DFT results

Al2Mg2Se3Te2 (space group P-3m1, trigonal), two-dimensional structure, thickness 1 layer by PBEsol+D3(BJ) -> calculated direct band gap 2.384 eV
Cl6GeKV (space group P312, trigonal) by DFT-HSE06 -> highest spin moment of any atom 1.844 Bohr magnetons
Al2Co3Ni2Ti3 (space group C2/m, monoclinic) by PET-OMat-S (machine-learned potential) -> Hill shear modulus 54.05 GPa, aggregate Young's modulus Y (VRH) 145.9 GPa, maximum zone-centre vibrational frequency of the computational cell 320.9 1/cm, Poisson's ratio νH in the Hill approximation 0.349, longitudinal wave velocity of the polycrystalline aggregate 6.037 km/s, S-wave velocity of the polycrystalline material 2.906 km/s
AuPtTi6 (space group Pm-3, cubic), neutral antisite titanium on the gold sublattice, 32-atom host supercell, chemical potentials taken from the elemental phases by AM05 (remark: doubtful: it includes the strain energy of another functional's geometry) -> formation energy E_f 2.11 eV